Q: What does r²SCAN+rVV10 with HSE06 band edges give for Ni(100) [Fm-3m]/InNbO4(11-1) [P2/c] (remark: this method failed a lab check: a barrier's change between two metals on one substrate)?
A: The electron barrier is 1.31 eV and the hole barrier is 3.56 eV.